Computed values

- Cu, (001)-oriented film, around 11 angstroms thick, outermost copper swapped out for palladium: PBE density of states N(E) averaged over approximately E_F ± 0.2 eV 0.520 states/eV per atom
- CuAl7 (11-20) surface [R-3m, No. 166], 4.3-Å-thick slab: PBE density of states N(E) averaged over approximately E_F ± 0.2 eV 0.390 states/eV per atom